Calculated properties

crystal & space group & system & theory & remark & formation energy E$_f$ [eV] \\
\hline
Ti$_3$C$_2$Si MAX phase & - & neutral carbon vacancy (V$_{C}$), 48-atom simulation cell, with respect to the elemental phases & r2SCAN & doubtful: it includes the strain energy of another functional's geometry & 2.56 \\
Hf$_5$CN$_4$ & #166 & neutral nitrogen vacancy (V$_{N}$) (site 1 of 2), 30-atom simulation cell, with respect to the elemental phases & PET-OMat-S (machine-learned potential) & - & 3.39 \\
GeSi5N8 & Pm & neutral N vacancy (site 1 of 8), 28-atom cell, from the pure elements & SevenNet-0 (machine-learned potential) & - & 4.03 \\
beta1-Cu3Al & Fm-3m & neutral Cu vacancy (next to 4 Al and 4 Cu), 32-atom cell, Al-rich & PBE & - & 0.42 \\
GaAl$_2$In$_2$Y$_3$N$_8$ & #8 & neutral nitrogen vacancy (V$_{N}$) (next to 2 Al, 1 Ga and 3 Y), 32-atom simulation cell, with respect to the elemental phases & PBEsol & - & 3.19 \\
TaHfC$_2$ & #166 & neutral hydrogen in an interstitial position (H$_{i}$), 28-atom simulation cell, with respect to the elemental phases & PBE & doubtful: it includes the strain energy of another functional's geometry & 1.72 \\
Ga$_2$InAs$_3$ & #8 & neutral indium vacancy (V$_{In}$), 30-atom simulation cell, with respect to the elemental phases & PET-MAD-S 1.6 (machine-learned potential) & - & 3.49 \\
Zn$_2$HfSnO$_6$ (zinc hafnium tin oxide) & #146 & neutral hafnium vacancy, 40-atom cell, chemical potentials of the pure elements & r2SCAN & - & 17.09 \\
Mg2SiO4 & Fd-3m & neutral O vacancy, 56-atom cell, from the pure elements & MACE-MPA-0+D3(BJ) (machine-learned potential) & - & 6.96 \\
RuTiO$_4$ & #113 & neutral titanium vacancy (V$_{Ti}$), 24-atom simulation cell, with respect to the elemental phases & AM05 & doubtful: it includes the strain energy of another functional's geometry & 9.30 \\
V$_2$ScN$_2$Br & #187 & neutral bromine self-interstitial (Br$_{i}$), 24-atom simulation cell, with respect to the elemental phases & PBEsol & doubtful: a reported test of magnetic order or of stability may not show what is said of it & 1.01 \\
wurtzite CdTe & P63mc & neutral Te vacancy, 36-atom cell, Te-rich & PBE & - & 2.67 \\
MoWS$_3$Te & #156 & neutral tellurium on the sulfur site (Te$_{S}$) (site 1 of 3), 24-atom simulation cell, with respect to the elemental phases & LDA & doubtful: it includes the strain energy of another functional's geometry & 1.53 \\
NbTaTiC$_3$ & #44 & neutral niobium on the titanium site (Nb$_{Ti}$), 30-atom simulation cell, with respect to the elemental phases & PET-OMAD-S (machine-learned potential) & - & 0.88 \\
rhombohedral gallium(III) fluoride & - & neutral fluorine self-interstitial (F$_{i}$), F-rich environment, 32 atoms per supercell & PBEsol & - & 1.81 \\
ordered InAl$_{0.5}$Ga$_{0.5}$O$_3$ & R3 & neutral O self-interstitial ($\mathrm{O_{i}}$), 40-atom cell, chemical potentials of the pure elements & SevenNet-0 (machine-learned potential) & - & 2.08 \\
ordered Ga$_{0.5}$Al$_{0.5}$N & #156 & neutral aluminum vacancy (V$_{Al}$), 36-atom simulation cell, with respect to the elemental phases & PBEsol & doubtful: the run may have ended in a false, metastable or unconverged electronic or spin state & 9.66 \\
CdZnS2 & P-4m2 & neutral S vacancy, 32-atom cell, from the pure elements & PBEsol & - & 2.73 \\
stannite-type copper zinc tin sulphide & - & neutral copper on the tin site (Cu$_{Sn}$), 32-atom simulation cell, with respect to the elemental phases & BLYP+D3 & doubtful: it includes the strain energy of another functional's geometry & 1.22 \\
ZrSSe & #156 & neutral sulfur vacancy (V$_{S}$) (site 1 of 3), 36-atom simulation cell, with respect to the elemental phases & PBE+D3(BJ) & - & 3.93 \\
Ga2PAs & F-43m & neutral P-on-Ga antisite (next to 4 P), 32-atom cell, from the pure elements & PBE & doubtful: it includes the strain energy of another functional's geometry & 2.66 \\
kyawthuite (bismuth antimonate) & - & neutral oxygen vacancy (V$_{O}$) (3-fold site), 36-atom simulation cell, with respect to the elemental phases & r2SCAN & - & 3.47 \\
antifluorite dimagnesium germanide & - & neutral germanium on the magnesium site (Ge$_{Mg}$), Ge-rich environment, 24 atoms per supercell & PBEsol & - & 0.72 \\
layered hexagonal AlN & P63/mmc & neutral H interstitial, 48-atom cell, N-rich & PBEsol & - & 2.89 \\
zinc-blende AlP & F-43m & neutral Al interstitial, 54-atom cell, Al-rich & PBE & - & 3.73 \\
Li4PtPdGa2 & R3m & neutral Ga vacancy (8-fold site), 32-atom cell, from the pure elements & PBE & - & 1.78 \\
Cd3ZnS4 & P1 & neutral Li interstitial, 32-atom cell, from the pure elements & MACE-MPA-0 (machine-learned potential) & - & -0.76 \\
La2Pd2ZnSn & Pc & neutral Sn vacancy, 24-atom cell, from the pure elements & PBEsol & - & 2.15 \\
YSi2TaO8 & I-4m2 & neutral Si vacancy (site 1 of 2), 36-atom cell, from the pure elements & MACE-MPA-0+D3(BJ) (machine-learned potential) & - & 11.69 \\
In2PAs & R3m & neutral As vacancy (site 2 of 2), 32-atom cell, from the pure elements & r2SCAN & - & 2.79 \\
In2Ga3AlAs6 & P1 & neutral As-on-In antisite (site 2 of 2), 24-atom cell, from the pure elements & PBEsol & - & 1.51 \\
ordered Mg$_{0.2}$Zn$_{0.8}$O & #160 & neutral oxygen vacancy (V$_{O}$) (site 1 of 5), 30-atom simulation cell, with respect to the elemental phases & PBEsol+D3(BJ) & doubtful: it includes the strain energy of another functional's geometry & 4.33 \\